Computed values

## LaYP2O8 [I-4m2], neutral V_O (site 1 of 2), 36-atom simulation cell
r2SCAN results
calculated largest energy gap near the Fermi level: 4.173 eV
calculated HOMO-LUMO energy gap ΔEHL: 4.173 eV

## Sr2MgReO6 [Fm-3m], N_O, 1 of 24 replaced
PBE results
remark: doubtful
DOS within ~0.4 eV of EF: 0.280 states/eV per atom
spin polarisation near the Fermi level: 50.89 %